Computed values

With HSE, we obtain for Co on the Y site in cubic Y2O3 (charge -2, spin 1, on the Y site with 6 O at a mean 2.28 Å, about C1 symmetry, nucleus: Co with 3 O at 2.01 to 2.09 Å, part of the defect and with the most spin) (remark: transition-metal guests' couplings missed their lab check; the orbital term is left out, and may be large) an A_iso(⁵⁹Co) of -351 MHz and a ⁵⁹Co anisotropic HFCC T (A∥ = a_iso + 2T) of -59.4 MHz.
Calculations on Co on the Mg site in MgO (No. 225) (charge +2, spin 1/2, about D3d symmetry, nucleus: Co with 6 O at 1.92 Å, part of the defect and with the most spin) with PBEsol on HSE06 geometries (remark: transition-metal guests' couplings missed their lab check; a mean over unlike nuclei or directions; another electronic state than HSE06's; the orbital term is left out, and may be large) yield an A_iso(⁵⁹Co) of -108 MHz and a ⁵⁹Co anisotropic HFCC T (A∥ = a_iso + 2T) of -50.6 MHz.